Within optB88-vdW//rev-vdW-DF2, the reaction Hacac* → acac* + H* on Cu(111) (Hacac: acetylacetone (enol), acac: acetylacetonate) (remark: not checked against measurements) is found to have a reaction energy at infinite separation of the adsorbed species of 0.10 eV.
Within DD-PBE0 on HSE06 geometries, a H interstitial adjacent to a N atom occupying an O lattice site in bixbyite In2O3 in Ia-3 (charge +1, spin 1/2, about C1 symmetry, nucleus: In with 5 O at 2.09 to 2.20 Å and 1 N at 2.55 Å, 2.55 Å from the atom with the most spin) (remark: this charge is never the stable one) is found to have a quadrupolar coupling constant CQ of ¹¹⁵In of -105 MHz and an integrated spin magnetization in the atom's Voronoi volume of 0.013 electrons.
Pd in place of one Ti atom 1.0 Å below the Si-terminated C54-TiSi2(111) surface (axes a < b < c) was studied in RPBE on rescaled rev-vdW-DF2 geometries (remark: the same calculation in rev-vdW-DF2 missed its lab check on pure metals; the clean surface is partly reconstructed), where its energy to replace one titanium atom with palladium using the elemental solids as reservoirs equals 0.50 eV and its energy of segregation from the corresponding site 4.7 Å deep to this site (negative if favorable) equals -1.06 eV.
Within ωB97M-V without VV10//ωB97X-D3(BJ), gaseous LaCl3(OH2) (name: aquatrichlorolanthanum) is found to have a dipole moment of 3.43 D.
Within r2SCAN, wurtzite-type Ga0.75Sc0.25N with aluminum substituted on 8.33% of the cation sites (0 GPa, one Ga32Sc12Al4N48 quasirandom supercell, lowest of the unconstrained ferroelectric switching paths found, 48 formula units) (remark: not checked against measurements) is found to have a transition-state energy for polarization switching, relative to the initial polar state of 87.4 meV per formula unit.
Within one-shot HSE06 on r2SCAN+rVV10 orbitals and geometries, a free-standing (001) film of 6 cation layers cut from tetragonal (P42/nmc) Hf0.5Zr0.5O2 (indexed on a 3.6 × 3.6 × 5.2 Å cell, Hf and Zr in alternate planes, with 1 HCl taken up on each face per 26 Å² cell) (remark: not checked against measurements; the film left that phase as it relaxed, and what it became depends on the search; sensitive to the arrangement of H; the k-mesh can miss a band edge) is found to have an average ionization potential of the two surfaces of 8.59 eV, an E_vac − E_CBM averaged over both faces of 3.50 eV and a calculated band gap Eg (counting any surface states) of 5.08 eV.
A Ga atom (bonded to 5 O; 3.16 Å from the defect) at interstitial H (charge -1; as H on metal; nearest metals Ga at 1.7 Å, Zn at 1.7 Å, Ga at 2.5 Å, Zn at 2.7 Å and Ga at 3.0 Å) in a-InGaZnO (In:Ga:Zn = 1:2:1) was studied in r2SCAN (remark: such values missed their lab check; a learned potential made the glass; usually not the lowest form at this charge; includes a lasting rearrangement of the glass), where its ⁷¹Ga C_Q equals 16.6 MHz and its quadrupolar asymmetry parameter ηQ equals 0.42.
an O vacancy near the interface of amorphous SiO2 on amorphous InGaZnO4 (model 2) (0.5 Å into the amorphous SiO2 from interface 2) was studied in HSE06 (remark: one site in one model; includes a wider rearrangement of the stack; this method missed its lab check), where its defect level (+2/0) above EV of a-InGaZnO4 equals 2.60 eV.
Within r2SCAN, a free-standing 1.19 nm diameter [10-10] nanowire of WC in P-6m2 (54 atoms per repeat, as W27C27) is found to have a broken-bond fraction of the ideal bulk-truncated structure (bulk bonds ≤ 2.64 Å) of 19 % and a fraction of atoms with CN < CN_bulk in the ideal bulk-truncated structure of 52 %.
Within ωB97M-V//r2SCAN+rVV10, an inhibitor layer of ethanethiol (bound by EtSH + OH* → C2H5S* + H2O) on non-crystalline HfO2 with 6.7 surface OH groups per square nanometer (lateral cell area: 1.19 nm²) (remark: r2SCAN+rVV10 missed its lab check on layers' densities and losses; one patch of a glass that a learned potential made) is found to have a saturation coverage, until sites run out or further molecules gain over 0.5 eV less than the first of 4.2 molecules per nm².
The reaction pyridine → C5H5N(H)* (in which the surface's O-H bond parts, with what it took from the surface in brackets) on amorphous MoO3 with 4.1 OH/nm² (model of the native oxide on Mo) (1.46 nm² slab cell, gas phase at 10 Pa) was studied in transition-state theory on r2SCAN+rVV10 (remark: this method missed its lab check on sticking probabilities; no saddle was found; one patch of a glass that a learned potential made; other bonds change too; the product can fall back, so it assumes a further step that takes 1 s), where its log₁₀ of the net reaction rate per surface site (s⁻¹) at 150 °C, side reactions ignored equals 4.5, its log₁₀ of the net reaction rate per surface site (s⁻¹) at 250 °C, side reactions ignored equals 2.8, its log₁₀ of the net reaction rate per surface site (s⁻¹) at 350 °C, side reactions ignored equals 0.4 and its log₁₀ of the net reaction rate per surface site (s⁻¹) at 450 °C, side reactions ignored equals -1.4.
Within LAK, the Ti-Pd compound Ti2Pd3 in Cmcm (structure relaxed with r2SCAN, axes chosen so that a > b > c) is found to have a G/A (ballistic) across (111) of 0.465 ×10¹⁵ S/m².
A Zn atom (bonded to 3 O; 2.44 Å from the defect) at interstitial H (charge -1; as a hydroxyl; nearest metals Zn at 2.3 Å, Zn at 2.4 Å, Zn at 2.4 Å, Zn at 2.5 Å and In at 2.8 Å) in a-In-Zn-O (cation ratio In:Zn = 1:5) was studied in LAK on r2SCAN geometries (remark: such values missed their lab check; a learned potential made the glass; it may ionize in a larger cell; metals trap two of the electrons, and in HSE06 such forms are almost never as stable as charge +1), where its ⁶⁷Zn NMR quadrupolar coupling parameter C_Q equals 47.7 MHz.
the gas-phase dissociative electron attachment e⁻ + GaH3(NMe3) → GaH2(NMe3) + H⁻ was studied in r2SCAN-D4//ωB97X-D3(BJ) (remark: not checked against measurements), where its thermochemical reaction threshold ΔE(0 K) equals 2.77 eV.
Within ωB97M-V//ωB97X-D3(BJ), the gas-phase ligand exchange Rh(CH2CHCH2)3 + SiH(CH3)3 → RhH(CH2CHCH2)2 + Si(CH2CHCH2)(CH3)3 (remark: not checked against measurements) is found to have a H(products) − H(reactants) at 298 K of 14.6 kJ mol⁻¹, a Gibbs free energy of reaction at 100 °C and 1 bar of 0.7 kJ mol⁻¹, a Gibbs free energy of reaction at 200 °C and 1 bar of -2.4 kJ mol⁻¹, a Gibbs free energy of reaction at 300 °C and 1 bar of -5.4 kJ mol⁻¹ and a Gibbs free energy of reaction at 400 °C and 1 bar of -8.2 kJ mol⁻¹.
Within ωB97X-D3(BJ), the abstraction SiHCl3(g) + H(g) → SiHCl2(g) + HCl(g) is found to have a S(TS) − S(separated reactants) at 298 K and 1 bar on the doublet spin surface of -87.6 J/(mol K) and a ΔZPVE from the separated reactants to the doublet TS of 13.4 kJ mol⁻¹.
Ca and Hf co-doped wurtzite GaN (4.17% and 4.17% of cation sites, respectively) (relaxed lattice parameters and positions (zero stress), one Ga44Ca2Hf2N48 SQS, no configurational averaging) was studied in LDA (remark: not checked against measurements), where its longitudinal acoustic velocity along c (open circuit) equals 7.50 km s⁻¹.
Within r2SCAN, Ga and La co-doped wurtzite AlN (16.7% and 16.7% of cation sites, respectively) (0 GPa, Al32Ga8La8N48 quasirandom supercell, single configuration, one polar domain) (remark: the same calculation in r2SCAN+rVV10 missed its lab check) is found to have a piezoelectric strain coefficient d33 of 5.3 pm/V, a piezoelectric strain coefficient d31 of -2.6 pm/V, a piezoelectric strain coefficient d15 of -6.4 pm/V and a clamped-film piezoelectric coefficient d33,f along c of 3.64 pm/V.
Within RPBE//rev-vdW-DF2, the reaction Ru(tmm)(CO)3* → Ru(CO)3* + tmm* on Ru(0001) precovered with 7.5 NH per nm² (1.59 nm² cell, tmm: trimethylenemethane) (remark: the barrier may be too high, as the path starts above the reactants' lowest state; DFT didn't follow the whole path) is found to have an apparent activation energy relative to the gas-phase reactant of 1.87 eV.
An Ar interstitial in Rh in Fm-3m (lowest-energy site, Ar coordinated by 4 Rh, relative to Ar gas) was studied in r2SCAN+rVV10 on rescaled r2SCAN geometries (remark: not checked against measurements; the small cell strains the interstitial, raising its energy), where its E_sol (no ZPE) equals 12.47 eV and its solution energy E_sol with r²SCAN ZPE equals 12.54 eV.
Within PBE0-D3(BJ)//ωB97X-D3(BJ), the gas-phase ion-pair formation e⁻ + MgCl(OtBu) → Mg(OtBu)⁺ (rearranged) + Cl⁻ + e⁻ (remark: not checked against measurements) is found to have a thermochemical reaction threshold ΔE(0 K) of 8.26 eV.
Within ωB97M-V//ωB97X-D3(BJ), the dissociation of WH2Cl3⁻ into WHCl3 and H⁻ in the gas phase (remark: not checked against measurements) is found to have an E_diss at 0 K of 3.74 eV.
Within rev-vdW-DF2, an ordered monolayer of the phosphonic acid C18H39O3P (R-PO(OH)2 → RPO3H* + H*, R = octadecyl, H* on a surface anion) on uncoated Cu2O(111) substrate (remark: not checked against measurements; a non-stoichiometric surface may be more stable; a small difference, which magnifies errors; at one density or more, not every molecule is bonded to the surface; at one density or more, protons moved, so the layer isn't quite the equation's product; at one density or more, includes a rearrangement of the surface) is found to have a ΔE per added molecule (3.23 → 4.84 molecules/nm², ΔE < 0 favorable) of -3.1 eV.
Within r2SCAN, a vacant In site in CuAu-I ordered As2GaIn in P-4m2 (total magnetic moment 2 μB for q = -1 and 1 μB for q = -2) (remark: one charge would lose its carrier to a band) is found to have a mass-weighted lattice relaxation ΔQ between the -1 and -2 charge states of 2.82 amu^½ Å and a maximum atomic displacement between charge states -1 and -2 of 0.09 angstrom.
Within ωB97M-V//PBE0-D3(BJ), the gas-phase reaction Ru(dmpd)2 + NH3 → Ru(dmpd)(NH2) + Hdmpd (dmpd: 2,4-dimethylpentadienyl) (remark: not checked against measurements; the saddle lies below the separated products; the barrier from the reactants' complex may be much higher) is found to have a one-step activation enthalpy at 298 K relative to the separated reactants of 87.2 kJ mol⁻¹, an apparent Gibbs free energy barrier of the single step at 298 K and 1 bar, relative to infinitely separated reactants of 134 kJ mol⁻¹, an apparent Gibbs free energy barrier of the single step at 500 K and 1 bar, relative to infinitely separated reactants of 166 kJ mol⁻¹ and an apparent Gibbs free energy barrier of the single step at 700 K and 1 bar, relative to infinitely separated reactants of 198 kJ mol⁻¹.
Within ωB97X-D3(BJ), the gas-phase reaction ZrF4 + HI → ZrF3I + HF is found to have a singlet TS entropy relative to isolated reactants (T = 298 K, p = 1 bar) of -129.3 J/(mol K) and a ΔZPE‡ (singlet, relative to separated reactants) of -0.1 kJ mol⁻¹.
Within ωB97M-V//ωB97X-D3(BJ), the gas-phase dissociation Ru(PhEt)(dmbd)⁺ → Ru(PhEt) + dmbd⁺ (PhEt: ethylbenzene, dmbd: 2,3-dimethylbutadiene) (remark: not checked against measurements; the double hybrid and the other functionals disagree) is found to have an E_diss at 0 K of 5.91 eV.
MoCl5 adsorbed on a full inhibitor layer of benzotriazole (bound by benzotriazole → C6H4N3* + ½ H2; 5.0 per nm²) on clean (100) surface of TiN (1.78 nm² slab cell, gas phase at 10 Pa) was studied in transition-state theory on optB88-vdW//r2SCAN+rVV10 (remark: not checked against measurements; its electronic state is in doubt; the adsorbed precursor is ionized, so this holds only at about one per cell; with estimated vibrations), where its log10 θ_mol,eq (fractional, non-reactive) at 400 °C equals -4.9.
Within r2SCAN+rVV10, magnesium-doped ZrO2, monoclinic P21/c polymorph, 3.12% cation-site substitution, 1.56% of O sites vacant as compensation (coherent with the (001) plane of the polar phase at +1% biaxial strain, in its own most stable orientation, one SQS supercell (Zr31MgO63)) is found to have an average Bader charge of Mg of 1.77 e, an average Bader charge of Zr of 2.68 e and an average Bader charge of O of -1.35 e.
Within DD-RSH-CAM, an Y atom occupying a Li lattice site in ferroelectric LiO3Ta is found to have a zero-phonon line for hole capture in charge state +1 of 5.94 eV, a dFC (hole capture, initial charge state +1) of 0.82 eV, an average phonon energy for hole capture in charge state +1 of 86 meV, a lower limit of the Huang-Rhys parameter for hole capture at q = +1 of 9.5, a classical hole capture barrier (q = +1) of 8.05 eV and an emission peak energy for radiative hole capture in charge state +1 of 5.13 eV.
Within r2SCAN+rVV10, non-polar orthorhombic (Pbcn) HfO2 with Zr on 25% of the cation sites, with the dopants filling adjacent cation planes in turn, normal to the polar phase's b axis (Hf24Zr8O64 periodic cell, no epitaxial constraint, relaxed lattice) is found to have an average Bader charge of Zr of 2.71 e, an average Bader charge of Hf of 2.74 e and an average Bader charge of O of -1.37 e.
(cyclopentadienyl)tris(dimethylamido)hafnium adsorbed on a full inhibitor layer of trimethylamine (bound by NMe3 → C3H8N* + ½ H2; 3.4 per nm²) on clean W(110) (1.48 nm² slab cell, gas phase at 10 Pa) was studied in transition-state theory on rev-vdW-DF2//r2SCAN+rVV10 (remark: not checked against measurements; with estimated vibrations), where its log10 θ_mol,eq (fractional, non-reactive) at 250 °C equals -10.1.